Simulation summary

compound	space group	theory	unscreened Drude plasma energy [eV]	lowest principal unscreened plasma frequency [eV]	lowest plasmon excitation energy [eV]	plasmonic quality factor −ε1/ε2 at 633 nm	percentage of solar radiation absorbed by an opaque slab [%]	VLT (10 nm film) [%]
La-Au-Zn compound La₃Au₃Zn₈	Immm	r2SCAN	3.73	2.93	12.32	0.34	34	23